Computed values

MnRhCd2 [Fm-3m, cubic], at a pressure of 6 GPa by PBEsol => magnetization M 0.90 μB/atom
Co3Cu2 [P3m1, trigonal], -1% equibiaxial strain in (0001) by PBE => magnetization M 0.94 μB/atom
MnFe2Pd4Pt5 [Pmm2, orthorhombic], under uniaxial strain of +2% in the [010] direction, other dimensions fixed by PBEsol => magnetization M 1.09 μB/atom
IrMnCoSi [F-43m] by vdW-DF-cx => magnetization M 1.25 μB/atom
VOCl [P2/c, monoclinic] by SCAN => magnetization M 0.00 μB/atom
CrTaO4 [I41md], +2.4% biaxial strain in the (110) plane by r2SCAN => magnetization M 0.50 μB/atom
GdAg2TlS3 [Pnma, orthorhombic] by PBE+U => magnetization M 1.00 μB/atom
Fe4SeTe3 [P4mm] by PBE+D3(BJ) => magnetization M 0.98 μB/atom
MnCoPt4Al2 [R-3m, rhombohedral], at a pressure of 15 GPa by LDA => magnetization M 0.67 μB/atom
Li4Cr3FeO8 [C2, monoclinic] by r2SCAN => magnetization M 0.12 μB/atom
InMnO3 [P63/mmc, hexagonal], in the ferromagnetic phase by r2SCAN => magnetization M 0.80 μB/atom
NaNiO2 [P21/c], +3% biaxial strain in the (001) plane by AM05 => magnetization M 0.25 μB/atom
ilmenite-type MnNiO3 by PBEsol => magnetization M 0.20 μB/atom [experiment: saturation moment per atom 0.14 μB (ilmenite, approximate, per formula unit)]
CaFe4P2 [P42/mnm, tetragonal] by PBE => magnetization M 0.51 μB/atom
antiperovskite Fe3GaC, in the ferromagnetic phase by PBEsol => magnetization M 0.61 μB/atom
Fe5Ni2 [C2/m, monoclinic], -2.4% equibiaxial strain in (001) by PBE => magnetization M 1.93 μB/atom
FeCoAl2 [Pmc21, orthorhombic] by vdW-DF-cx => magnetization M 0.55 μB/atom
MnCoGe [P63/mmc, hexagonal], +2% equibiaxial strain in (0001) by LDA => magnetization M 1.05 μB/atom [experiment: unstrained MnCoGe (Ni2In type, P63/mmc): saturation moment per atom 0.92 μB]
RuCo [Pm, monoclinic], biaxially strained by +1.5% in the (001) plane, cell otherwise fixed by PBEsol => magnetization M 0.46 μB/atom
MgZnCr2O6 [R3] by r2SCAN => magnetization M 0.40 μB/atom
YCrO3 [Pnma], -1.5% biaxial strain in the (001) plane, other dimensions held by WC (remark: not the ground state) => magnetization M 0.60 μB/atom
VSn4S9Se [P3m1, trigonal], -2.4% equibiaxial strain in (0001) by PBE+D3(BJ) => magnetization M 0.07 μB/atom
Mn2PdCdSb2 [R3m] by PBEsol (remark: not the ground state) => magnetization M 1.51 μB/atom
Na2Ti2Sb2O [I4/mmm, tetragonal] by PBE => magnetization M 0.05 μB/atom